Calculated properties

1. perovskite BaTiO3, (110) film clamped to the lattice of SrRuO3, space group Amm2: GGA-PBEsol (remark: not checked against measurements) lowest zone-center optical phonon frequency of the 20-atom cell without LO-TO splitting 105 1/cm, Gamma-point frequency of the top optical branch (20-atom cell, nonanalytic term omitted) 791 1/cm